Calculated properties

Calculations on the reaction NO* → N* + O* on Si-terminated ZrSi2(021) (axes c < a < b) with optB88-vdW//rev-vdW-DF2 (remark: not checked against measurements; the surface itself rearranges) yield a reaction energy relative to isolated adsorbed species, without coadsorbate interactions of -3.26 eV.

Calculations on the reaction HF* → F* + H* on Si-terminated tetragonal MoSi2(112) with optB88-vdW//rev-vdW-DF2 (remark: not checked against measurements) yield a reaction energy relative to isolated adsorbed species, without coadsorbate interactions of -2.05 eV.

With rev-vdW-DF2, we obtain for scission of surface-bound CH2C(O)CC(C)O into surface-bound CH2C(C)O and CCO on Mo(110) (remark: not checked against measurements) a reaction energy relative to isolated adsorbed species, without coadsorbate interactions of -0.40 eV.

With RPBE//rev-vdW-DF2, we obtain for the reaction TaCp(CO)3* → TaCp(CO)2* + CO* on Al-terminated Al3Ta(110) (remark: this method puts whole depositions too far uphill) a reaction energy relative to isolated adsorbed species, without coadsorbate interactions of -0.27 eV.